- Pb3Ni2Se5 (Cmmm): r2SCAN+rVV10 ρ$_{calc}$ 7.899 g/cm³, average nearest-neighbor distance 2.555 Å, cell parameter a 4.807 Å, lattice parameter b 24.82 Å, lattice parameter c 3.995 Å, first-shell ⟨d⟩ at the Se site 2.380 Å
- Mn$_2$Mo$_2$Cr$_3$Ru (Pmmm, orthorhombic): GGA-PBEsol (remark: doubtful) ρ$_{calc}$ 9.129 g/cm³, average nearest-neighbor distance 2.516 Å, cell parameter a 2.980 Å, lattice parameter b 4.122 Å, lattice parameter c 8.277 Å, ⟨d$_{NN}$⟩ (Mo site, 14-fold coordination) 2.716 Å
- La$_4$Au$_3$Li (Pmm2, orthorhombic): GGA-PBEsol ρ$_{calc}$ 8.955 g/cm³, average nearest-neighbor distance 3.031 Å, cell parameter a 3.946 Å, lattice parameter b 4.772 Å, lattice parameter c 11.36 Å, ⟨d$_{NN}$⟩ (Li site, 9-fold coordination) 3.128 Å
- Ca$_2$CdO$_2$I$_2$ (C2/m, monoclinic): r²SCAN ρ$_{calc}$ 4.711 g/cm³, average nearest-neighbor distance 2.463 Å, cell parameter a 12.15 Å, lattice parameter b 4.020 Å, lattice parameter c 8.250 Å, conventional unit-cell parameter β 123.2 deg